We ran rev-vdW-DF2 on Rh(CH2CHCH2)2 adsorbed on Rh(111) precovered with 3.8 N per nm² (1.57 nm² cell) and found that its shortest bond from adsorbate Rh to surface Rh is 2.49 Å, its shortest C-Rh distance (adsorbate C, surface Rh) is 2.10 Å, its maximum Rh-C bond length within the adsorbate is 2.21 Å and its longest carbon-carbon bond length in the adsorbate is 1.47 Å.